r2SCAN predicts that MnCd₂Te₃ [#119] has a largest atomic moment of 4.38 μB, a magnetisation of 0.00 T and a lead of parallel spins over the best other order of -47 meV per magnetic atom.
vdW-DF-cx gives Hf₅Te₄ [#87] a density of 11.04 g/cm³, an energy above competing phases of -17 meV/atom and a states at Fermi level of 0.58 per eV per atom.
r2SCAN predicts that NbBa₂O₄ [#139] has a volume of 16.1 Å³ per atom.
HSE06 gives Ba₈Sb₄H₂O [#139] a calculated least direct gap of 1.18 eV.
r²SCAN+rVV10 gives a (100) slab of SiTeS [#14] a surface energy of 0.11 J/m².
derived from VASP (r²SCAN) and from the RPA on formation and cohesion (on r²SCAN's orbitals) predicts that CrB-type HfAl [Cmcm] has a disagreement between the RPA's formation energy and the functional's of 0.066 eV per atom.
r2SCAN gives a (210) slab of ZrSr₆O₈ [#225] a surface energy of 1.05 J/m².
r²SCAN+rVV10 gives SbAsS₃ [#62] a volume of 23.3 Å³ per atom.
r²SCAN+U predicts that MgFeO₄B warwickite has an energy of formation of -2.48 eV per atom.
r²SCAN with independent particles and HSE06's gap, where absorption reaches 1 per μm predicts that wolframite-type TaScO₄ (gap: HSE06, wavelength: 265, thickness: 500) has a photon energy at which absorption reaches 1 per μm of 5.90 eV.
HSE06 predicts that Ca2RuIrO6 [P21/c] has a calculated least direct gap of 0.85 eV, a density of 6.90 g/cm³ and an energy above competing phases of 20 meV/atom.
r²SCAN+U predicts that Fe₂₁O₂₃ [#1] has a bulk modulus of 161 GPa.